DFT results

| formula | space group | measured | functional | result |
|---|---|---|---|---|
| PbO | P4/nmm | static permittivity = 25.9 (tetragonal, 298 K) | LDA | static relative permittivity 16 |
| γ-Ag2WO4 | Fd-3m | - | HSE06 | volume 15 Å³ per atom |